La3CuGeSe7 in P63 by revPBE -> formation enthalpy -1.37 eV atom⁻¹
orthorhombic NdGaO3 by PBE0 -> formation enthalpy -2.79 eV atom⁻¹
Fe2Ge3 in #116 by r2SCAN meta-GGA -> formation enthalpy 0.10 eV atom⁻¹
rocksalt EuS by vdW-DF3-opt2 -> formation enthalpy -2.31 eV atom⁻¹ [experiment: formation enthalpy -451.9 kJ/mol (cubic, 298 K)]